First-principles data

According to BLYP, AuLaO2 (space group R-3m) (+0.5% (0001) biaxial strain) (remark: without LO-TO splitting) has a maximum zone-center phonon frequency (no LO-TO splitting) of 571 1/cm.